DFT results

V2Mg2O7 in P-1, triclinic, uniaxial strain ∥ [010]: +1% by PBEsol -> calculated min. direct gap 2.795 eV